When the gas-phase dissociative ionization e⁻ + CuCl(thf) → CuCl + THF⁺ + 2 e⁻ (thf: tetrahydrofuran) is calculated with B2GP-PLYP-D3(BJ)//ωB97X-D3(BJ) (remark: not checked against measurements), the Eth (thermochemical, 0 K) is 10.87 eV.
We ran r2SCAN-D4//ωB97X-D3(BJ) on the gas-phase dissociative electron attachment e⁻ + InMe(OSiMe3) → In(OSiMe3)⁻ + CH3 (remark: not checked against measurements) and found that its Eth (thermochemical, 0 K) is 0.15 eV.
When the gas-phase dissociative electron attachment e⁻ + GeMe3(NC4H8) → GeMe2(NC4H8)⁻ + CH3 (ligand: pyrrolidino) is calculated with B2GP-PLYP-D3(BJ)//ωB97X-D3(BJ) (remark: not checked against measurements), the Eth (thermochemical, 0 K) is 1.95 eV.
When the gas-phase dissociative electron attachment e⁻ + MoCp2(NH2)2 → MoCp(NH2)2 + Cp⁻ is calculated with ωB97M-V//ωB97X-D3(BJ) (remark: not checked against measurements; a ground state's spin is unsure), the Eth (thermochemical, 0 K) is 0.53 eV.
When the gas-phase DI channel e⁻ + PO2I → 2e⁻ + POI⁺ + O is calculated with CCSD(T)//ωB97X-D3(BJ) (remark: not checked against measurements), the Eth (thermochemical, 0 K) is 14.63 eV.
When the gas-phase dissociative electron attachment e⁻ + LuMe → Lu + CH3⁻ is calculated with CCSD(T)//ωB97X-D3(BJ) (remark: not checked against measurements; an atom's spin-orbit lowering may be too small), the Eth (thermochemical, 0 K) is 3.10 eV.
When the gas-phase dissociative electron attachment e⁻ + GaMe(CF3) → GaMe + CF3⁻ is calculated with B2GP-PLYP-D3(BJ)//ωB97X-D3(BJ) (remark: not checked against measurements), the Eth (thermochemical, 0 K) is -0.25 eV.
We ran ωB97M-V//ωB97X-D3(BJ) on the gas-phase dissociative electron attachment e⁻ + InMeF(dmp) → InMe(dmp)⁻ + F (dmp: 3-dimethylaminopropyl) (remark: not checked against measurements) and found that its Eth (thermochemical, 0 K) is 4.62 eV.
When the gas-phase dissociative electron attachment e⁻ + BCl2(NMe2) → BCl2⁻ + NMe2 is calculated with r2SCAN-D4//ωB97X-D3(BJ) (remark: not checked against measurements), the Eth (thermochemical, 0 K) is 3.87 eV.
We ran r2SCAN-D4//ωB97X-D3(BJ) on the gas-phase dissociative ionization e⁻ + TaCl5(NHMe2) → TaCl5⁺ + HNMe2 + 2 e⁻ (remark: not checked against measurements) and found that its Eth (thermochemical, 0 K) is 11.34 eV.
When the gas-phase ion-pair formation e⁻ + SbH2(NH2) → SbH(NH2)⁺ + H⁻ + e⁻ is calculated with CCSD(T)//ωB97X-D3(BJ) (remark: not checked against measurements), the Eth (thermochemical, 0 K) is 9.16 eV.
We ran r2SCAN-D4//ωB97X-D3(BJ) on the gas-phase dissociative ionization e⁻ + Rh(acac) → Rh⁺ + acac + 2 e⁻ (acac: acetylacetonato) (remark: not checked against measurements; a ground state's spin is unsure; an atom's spin-orbit lowering may be too small) and found that its Eth (thermochemical, 0 K) is 11.10 eV.
When the gas-phase dissociative electron attachment e⁻ + InH3(OH2) → InH2(OH2)⁻ (as loosely held pieces) + H is calculated with PBE0-D3(BJ)//ωB97X-D3(BJ) (remark: not checked against measurements), the Eth (thermochemical, 0 K) is 1.45 eV.
When the gas-phase ion-pair formation e⁻ + ZnMe(SH) → Zn(SH)⁻ + CH3⁺ + e⁻ is calculated with ωB97M-V//ωB97X-D3(BJ) (remark: not checked against measurements), the Eth (thermochemical, 0 K) is 11.14 eV.
We ran B2GP-PLYP-D3(BJ)//ωB97X-D3(BJ) on dissociative electron capture by gaseous GeCl3(NSi2H6) to form the GeCl3⁻ anion and neutral NSi2H6 (remark: not checked against measurements) and found that its Eth (thermochemical, 0 K) is 0.18 eV.
We ran r2SCAN-D4//ωB97X-D3(BJ) on the electron-impact fragmentation of OsO2Cl2 gas into the cation OsO2Cl⁺ and the atomic anion Cl⁻ (remark: not checked against measurements) and found that its Eth (thermochemical, 0 K) is 8.82 eV.